Computed values

compound & system & theory & result \\
\hline
SiH$_2$Cl(ads) on CoSi$_2$(111) with Si termination and a precoverage of 16.1 Si/nm² & slab cell with a surface area of 1.12 nm² & rev-vdW-DF2 & shortest Si(adsorbate)–Si(surface) bond length 2.36 angstrom; internal Si-H bond length of the adsorbate 1.49 angstrom; internal Si-Cl bond length of the adsorbate 2.08 angstrom \\
the reaction CH3N(CH2)CH3* → CH3N(CH2)CH2* + H* on Pt(111) & - & rev-vdW-DF2 & d$_{TS}$(C-H), breaking bond 2.32 angstrom; TS imaginary mode frequency with a frozen slab (absolute value) 255 cm^-1; transition-state net Bader charge of the adsorbate 0.47 e; ZPE(TS) − ZPE(reactant state) -0.18 eV \\